Within PET-MAD-S 1.6+D3(BJ) (machine-learned potential), Mg2SnSiN4 (I-4) (remark: without LO-TO splitting) is found to have a highest optical phonon frequency at Γ of 794 cm-1.
Within r2SCAN, RuCo3Si8 (Pm-3m, No. 221) (remark: doubtful: it includes the strain energy of another functional's geometry) is found to have an energy of mixing ΔE_mix (reference states: CoSi2 and RuSi2, both in space group Fm-3m) of 6.333 meV atom⁻¹.
Within PET-OMat-S+D3(BJ) (machine-learned potential), KCsSe3 (Cm, No. 8) is found to have a GH of 7.43 GPa, a Young's modulus (Voigt–Reuss–Hill average) of 19.17 GPa, a maximum phonon frequency at Γ (simulation cell) of 238.1 cm-1, a VRH Poisson's ratio of 0.291, a longitudinal wave velocity of the polycrystalline aggregate of 2.501 km/s and a transverse wave speed cT in a polycrystalline solid of 1.359 km/s.
A neutral Nb vacancy in NbWS4 (P-6m2) (24-atom cell, from the pure elements) was studied in r²SCAN+D3(BJ) (remark: doubtful: it includes the strain energy of another functional's geometry), where its formation energy equals 5.92 eV.